DFT results

amorphous InGaZnO_x (In/Ga/Zn molar ratio 1/3/2), hydroxyl's O at interstitial H (charge -1; with two electrons trapped on metals) by LAK on r2SCAN geometries (remark: such values missed their lab check; a learned potential made the glass; some sites may ionize in a larger cell; some sites include a lasting rearrangement of the glass; most sites are probably less stable than at charge +1) => mean magnitude of the ¹⁷O quadrupolar coupling constant C_Q over the 4 sites coordinated by 1 In and 1 Zn 6.10 MHz